DFT results

Calculations on CsH2I (Pmmn) with r²SCAN shifted to the HSE06 gap+SOC yield a zero-frequency electronic refractive index of 1.69, an electronic part of the relative permittivity (ε_el) of 2.87, a n(589 nm) of 1.73, a static electronic birefringence of 0.049, a birefringence (λ = 589 nm) of 0.054 and an Abbe number (ν_d) of 28. Calculations on Sc5Fe2Au (I4/mcm) with r2SCAN yield a worst-axis resistivity scaling figure of merit ρ_0 × λ of 37.9 ×10⁻¹⁶ Ω m² and a degree of transport spin polarisation of 10 %. With r²SCAN+rVV10, we obtain for BaLaInSe4 (P21/m) a nearest-neighbour In–Se distance of 2.53 angstrom, a nearest-neighbour La–Se distance of 3.02 angstrom and a nearest-neighbour Ba–Se distance of 3.13 angstrom. Calculations on Ba3AsP (Cmmm) with r²SCAN+rVV10 yield a principal EFG component V_zz at the P site of -1.48 ×10²¹ V/m² and an electric field gradient asymmetry η at the phosphorus nucleus of 0.28. Calculations on Hf5Co4 (C2/m) with r2SCAN yield a theoretical band gap of 0.00 eV. Calculations on Co2NiPd6 (Fmmm) with r2SCAN yield a 44 component of the elastic stiffness tensor in Voigt notation of 91.5 GPa, a 55 component of the elastic stiffness tensor in Voigt notation of 96.7 GPa and a 66 component of the elastic stiffness tensor in Voigt notation of 93.5 GPa. With r²SCAN+U, we obtain for CoFe2PaO6 (Pc) a Co 3d electron count per atom (filled states) of 7.2, a cobalt 3d band centre (filled states only, valence band top at zero) of -3.65 eV, a Fe 3d electron count per atom (filled states) of 5.9, an iron 3d band centre (filled states only, valence band top at zero) of -5.08 eV, a Pa 6d electron count per atom (filled states) of 1.6 and a protactinium 6d band centre (filled states only, valence band top at zero) of -5.13 eV. With r2SCAN, we obtain for ordered BaGa2Sn0.5Ge1.5 (P-4m2) a mean atoms-in-molecules (AIM) basin volume for Ba of 26.7 Å³, a mean atoms-in-molecules (AIM) basin volume for Ga of 20.7 Å³, a mean atoms-in-molecules (AIM) basin volume for Sn of 27.9 Å³ and a mean atoms-in-molecules (AIM) basin volume for Ge of 25.6 Å³.